First-principles data

r2SCAN+rVV10, from the optical spectrum gives Br2Sb (space group I4/mcm, No. 140) a plasma frequency of the Drude term of 2.83 eV. LDA gives YP2O6F (space group I212121) a total (electronic + ionic) dielectric constant of 7.